First-principles data

process H$_2$O$_2$ + Si(OH)$_3$(OAs(OH)$_2$) → Si(OH)$_3$(OOH) + As(OH)$_3$ in the aqueous phase, undissociated solutes at 1 mol L⁻¹ in pure water, no explicit solvent molecules by PBE0-D3(BJ)/SMD//B3LYP-D4 (remark: checked against only a few measurements) → Δ$_r$G(25 °C) 17.2 kJ/mol
forward reaction of the aqueous equilibrium Si(OH)$_2$(CH$_3$)(OSi(OH)$_3$) + H$_2$O$_2$ ⇌ Si(OH)$_2$(CH$_3$)(OOH) + Si(OH)$_4$, undissociated solutes at 1 mol L⁻¹ in pure water, no explicit solvent molecules by LC-ωPBE-D3(BJ)/SMD//B3LYP-D4 (remark: checked against only a few measurements) → Δ$_r$G(25 °C) 28.9 kJ/mol
the aqueous reaction H15FSi10 (SMILES F[Si]12[SiH2][SiH]3[SiH2][SiH]([SiH2][SiH]([SiH2]3)[SiH2]1)[SiH2]2) + NH2OH → H18FNOSi10 (SMILES NO[Si]1(F)[SiH2][SiH]2[SiH2][SiH]([SiH3])[SiH2][SiH]([SiH2]2)[SiH2]1), undissociated molecules at 1 mol/L in pure water, no explicit solvent by LC-ωPBE-D3(BJ)/SMD//B3LYP-D4 (remark: checked against only a few measurements) → Δ$_r$G(25 °C) -41.3 kJ/mol
aqueous-phase reaction of In(OH)$_2$(NHInF$_2$(H$_2$O))(H$_2$O) with HF to give In(OH)$_2$(NH$_2$)(H$_2$O) and InF$_3$(H$_2$O), undissociated solutes at 1 mol L⁻¹ in pure water, no explicit solvent molecules by ωB97M-V/C-PCM//B3LYP-D4 (remark: checked against only a few measurements) → Δ$_r$G(25 °C) -13.7 kJ/mol
aqueous-solution reaction H$_2$O$_2$ + Si(OH)$_3$(Ge(GeH$_3$)$_3$) ⇌ H$_2$O + Si(OH)$_3$(OGe(GeH$_3$)$_3$), read left to right, undissociated solutes at 1 mol L⁻¹ in pure water, no explicit solvent molecules by ωB97M-V/C-PCM//B3LYP-D4 (remark: checked against only a few measurements) → Δ$_r$G(25 °C) -444.2 kJ/mol
aqueous reaction CH3C(O)OOH + Si(OH)3(Si(OH)3) → CH3COOH + Si(OH)3(OSi(OH)3), undissociated solutes at 1 mol L⁻¹ in pure water, no explicit solvent molecules by DLPNO-CCSD(T)/CBS//B3LYP-D4 plus ωB97M-V/SMD solvation (remark: checked against only a few measurements) → Δ$_r$G(25 °C) -601.7 kJ/mol
aqueous-phase reaction of Al(OH)$_2$(OAlCl$_2$(H$_2$O))(H$_2$O) with HF to give AlFCl$_2$(H$_2$O) and Al(OH)$_3$(H$_2$O), undissociated solutes at 1 mol L⁻¹ in pure water, no explicit solvent molecules by PBE0-D3(BJ)/SMD//B3LYP-D4 (remark: checked against only a few measurements; the continuum hydrates HF too weakly) → Δ$_r$G(25 °C) -5.7 kJ/mol
the aqueous reaction HOCl + GeH(OH)(SiH3)2 → HCl + GeH(OH)(SiH3)(OSiH3), undissociated molecules at 1 mol/L in pure water, no explicit solvent by r2SCAN-D4/SMD//B3LYP-D4 (remark: checked against only a few measurements) → Δ$_r$G(25 °C) -355.7 kJ/mol
conversion of SiF$_3$(SiH$_2$PH$_2$) and H$_2$O$_2$ to SiF$_3$(OSiH$_2$PH$_2$) and H$_2$O in an aqueous medium, undissociated solutes at 1 mol L⁻¹ in pure water, no explicit solvent molecules by DLPNO-CCSD(T)/CBS//B3LYP-D4 plus ωB97M-V/SMD solvation (remark: checked against only a few measurements) → Δ$_r$G(25 °C) -549.3 kJ/mol
aqueous reaction S(O)2(OH)(OOH) + H16OSi10 (SMILES O[SiH]1[SiH]2[SiH2][SiH]3[SiH2][SiH]([SiH2]2)[SiH2][SiH]1[SiH2]3) → H2SO4 + H16O2Si10 (SMILES O[SiH]1O[SiH]2[SiH2][SiH]3[SiH2][SiH]([SiH2]2)[SiH2][SiH]1[SiH2]3), undissociated solutes at 1 mol L⁻¹ in pure water, no explicit solvent molecules by ωB97M-V/SMD//B3LYP-D4 (remark: checked against only a few measurements) → Δ$_r$G(25 °C) -521.5 kJ/mol, ΔE$_{elec}$ of reaction -527.3 kJ/mol
the aqueous reaction SiHF(SiH3)2 + HOCl → HCl + SiF(OH)(SiH3)2, undissociated molecules at 1 mol/L in pure water, no explicit solvent by LC-ωPBE-D3(BJ)/SMD//B3LYP-D4 (remark: checked against only a few measurements) → Δ$_r$G(25 °C) -352.1 kJ/mol
process H$_2$O$_2$ + Si(OH)$_3$(OSc(OH)$_2$(H$_2$O)) → Sc(OH)$_2$(OOH)(H$_2$O) + Si(OH)$_4$ in the aqueous phase, undissociated solutes at 1 mol L⁻¹ in pure water, no explicit solvent molecules by LC-ωPBE-D3(BJ)/SMD//B3LYP-D4 (remark: checked against only a few measurements) → Δ$_r$G(25 °C) 10.4 kJ/mol
conversion of CH$_3$C(O)OOH and Si(OH)(GeH$_3$)$_2$(SiH$_3$) to CH$_3$COOH and Si(OH)(GeH$_3$)(SiH$_3$)(OGeH$_3$) in an aqueous medium, undissociated solutes at 1 mol L⁻¹ in pure water, no explicit solvent molecules by DLPNO-CCSD(T)/CBS//B3LYP-D4 plus ωB97M-V/SMD solvation (remark: checked against only a few measurements) → Δ$_r$G(25 °C) -450.9 kJ/mol
aqueous reaction H2O2 + H16Ge10 (SMILES [GeH2]1[GeH]2[GeH2][GeH]3[GeH2][GeH]1[GeH2][GeH]([GeH2]2)[GeH2]3) → H2O + H16Ge10O (SMILES [O]1[GeH2][GeH]2[GeH2][GeH]3[GeH2][GeH]1[GeH2][GeH]([GeH2]2)[GeH2]3), undissociated solutes at 1 mol L⁻¹ in pure water, no explicit solvent molecules by LC-ωPBE-D3(BJ)/SMD//B3LYP-D4 (remark: checked against only a few measurements) → Δ$_r$G(25 °C) -322.2 kJ/mol
HF(aq) + In(OH)2(NHInCl2(H2O))(H2O)(aq) → In(OH)2(NH2)(H2O)(aq) + InFCl2(H2O)(aq), undissociated molecules at 1 mol/L in pure water, no explicit solvent by ωB97M-V/SMD//B3LYP-D4 (remark: checked against only a few measurements; the continuum hydrates HF too weakly) → Δ$_r$G(25 °C) -25.8 kJ/mol, ΔE$_{elec}$ of reaction -5.7 kJ/mol
conversion of H$_2$O and Si(OH)$_3$(SiH$_2$SiH$_3$) to Si(OH)$_4$ and Si$_2$H$_6$ in an aqueous medium, undissociated solutes at 1 mol L⁻¹ in pure water, no explicit solvent molecules by PBE0-D3(BJ)/SMD//B3LYP-D4 (remark: checked against only a few measurements) → Δ$_r$G(25 °C) -107.1 kJ/mol
the aqueous reaction NH2OH + Si(OH)(GeH3)3 → Si(OH)(GeH3)2(ONH2) + GeH4, undissociated molecules at 1 mol/L in pure water, no explicit solvent by ωB97M-V/C-PCM//B3LYP-D4 (remark: checked against only a few measurements) → Δ$_r$G(25 °C) -79.3 kJ/mol
conversion of HCl and Se(GeH$_3$)(GeH$_2$OH) to SeH(GeH$_3$) and GeH$_2$Cl(OH) in an aqueous medium, undissociated solutes at 1 mol L⁻¹ in pure water, no explicit solvent molecules by DLPNO-CCSD(T)/CBS//B3LYP-D4 plus ωB97M-V/SMD solvation (remark: checked against only a few measurements) → Δ$_r$G(25 °C) -19.8 kJ/mol
the aqueous reaction H2O + Si(SiH3)3(NHSiH3) → SiH3(NH2) + Si(OH)(SiH3)3, undissociated molecules at 1 mol/L in pure water, no explicit solvent by PBE0-D3(BJ)/SMD//B3LYP-D4 (remark: checked against only a few measurements) → Δ$_r$G(25 °C) -21.7 kJ/mol
conversion of SiH(CH$_3$)$_2$(OSiH$_3$) and H$_2$O to SiH(OH)(CH$_3$)$_2$ and SiH$_3$(OH) in an aqueous medium, undissociated solutes at 1 mol L⁻¹ in pure water, no explicit solvent molecules by r2SCAN-D4/SMD//B3LYP-D4 (remark: checked against only a few measurements) → Δ$_r$G(25 °C) 6.0 kJ/mol
aqueous reaction H3PO4 + Zn(OH)(SeH)(H2O)2 → Zn(OH)(OP(O)(OH)2)(H2O)2 + SeH2, undissociated solutes at 1 mol L⁻¹ in pure water, no explicit solvent molecules by ωB97M-V/SMD//B3LYP-D4 (remark: checked against only a few measurements) → Δ$_r$G(25 °C) -8.6 kJ/mol, ΔE$_{elec}$ of reaction -19.7 kJ/mol
conversion of HOCl and SiH(OH)(GeH$_3$)$_2$ to HCl and SiH(OH)(GeH$_3$)(OGeH$_3$) in an aqueous medium, undissociated solutes at 1 mol L⁻¹ in pure water, no explicit solvent molecules by PBE0-D3(BJ)/SMD//B3LYP-D4 (remark: checked against only a few measurements) → Δ$_r$G(25 °C) -349.8 kJ/mol
conversion of H$_2$O and Zn(OH)(SeH)(H$_2$O)$_2$ to Zn(OH)$_2$(H$_2$O)$_2$ and SeH$_2$ in an aqueous medium, undissociated solutes at 1 mol L⁻¹ in pure water, no explicit solvent molecules by ωB97M-V/SMD//B3LYP-D4 (remark: checked against only a few measurements) → Δ$_r$G(25 °C) 62.9 kJ/mol, ΔE$_{elec}$ of reaction 84.9 kJ/mol
the aqueous reaction HF + H16GeOSi9 (SMILES O[Si]12[SiH2][SiH]3[SiH2][SiH]([SiH2][SiH]([SiH2]3)[GeH2]1)[SiH2]2) → H17FGeOSi9 (SMILES O[Si]1(F)[SiH2][SiH]2[SiH2][SiH]([GeH3])[SiH2][SiH]([SiH2]2)[SiH2]1), undissociated molecules at 1 mol/L in pure water, no explicit solvent by ωB97M-V/C-PCM//B3LYP-D4 (remark: checked against only a few measurements) → Δ$_r$G(25 °C) -73.5 kJ/mol